Computed values

monoclinic MnAsSe(001) slab (space group P2$_{1}$/c), 5.3 Å film by LDA => net magnetization 0.5 μB/atom
trigonal Ga$_{7}$AlP$_{4}$As$_{4}$ (space group P3m1) by MACE-MPA-0+D3(BJ) (machine-learned potential) => elastic stiffness c44 32.04 GPa, Poisson's ratio (Voigt–Reuss–Hill average) 0.301, Vickers hardness H$_{V}$ from an empirical formula 5.753 GPa
tetragonal SrAg$_{2}$GaSi(100) slab (space group I4mm), 8.9 Å film by SOGGA => density of states within about 0.2 eV of the Fermi energy 0.364 states/eV per atom
tetragonal Sc$_{5}$RhAu$_{4}$(110) slab (space group P4/mmm), 7.0 Å film by HSE06 (remark: doubtful: it includes the strain energy of another functional's geometry) => surface energy γ 1.2 J/m2